Q: What does r2SCAN shifted to the HSE06 gap give for ordered Ba0.5Sr0.5CO3 in C2/c, #15?
A: The n (λ = 589 nm, E at 29° to c) is 1.54, the nb(589 nm) is 1.69 and the n (λ = 589 nm, E at 51° to a) is 1.70.